First-principles data

[DFT (LDA)] LaPdIn2 [Fm-3m]: density of states N(E) averaged over approximately E_F ± 0.4 eV = 0.479 states/eV per atom, G_VRH = 8.16 GPa, Hill Young's modulus E_H = 23.76 GPa, highest phonon frequency at q = 0 for the cell used in the calculation = 168.6 cm^-1, Poisson's ratio (Hill) = 0.455, polycrystalline longitudinal elastic wave velocity v_l = 3.310 km s⁻¹
[DFT-r2SCAN] Ca₂MnN₂ [C2/m] (remark: not the ground state; doubtful: the cell isn't fully relaxed): density of states N(E) averaged over approximately E_F ± 0.4 eV = 0.291 states/eV per atom, spin polarization near the Fermi level = 2.50 %, largest local spin magnetic moment μ_spin = 2.440 Bohr magnetons